r²SCAN gives Be₄CrFe (No. 216) a largest atomic moment of 2.34 μB, a magnetisation of 0.00 T, a size of the spin polarisation at Fermi level of 0.0 % and a lead of parallel spins over the best other order of -21 meV per magnetic atom.